Q: What does r2SCAN give for a Zn atom (with a share of the trapped electrons; neighbours O at 2.02, 2.05 and 2.08 Å; nearest metal Ga at 2.53 Å; 1.82 Å from the defect) at an O vacancy (charge 0; the missing O was bonded to 1 In, 1 Ga and 2 Zn; nearest metals Ga at 1.5 Å, Zn at 1.8 Å, In at 2.3 Å, Zn at 2.6 Å and Ga at 3.4 Å) in melt-quenched amorphous InGaZnO4 (quench rate 270 K/ps) (remark: such values missed their lab check; a learned potential made the glass; the structure isn't a minimum in HSE06; includes a lasting rearrangement of the glass; the sign means little, as η is near 1)?
A: The ⁶⁷Zn NMR quadrupolar coupling parameter C_Q is -11.8 MHz and the asymmetry parameter η of the electric field gradient tensor is 0.96.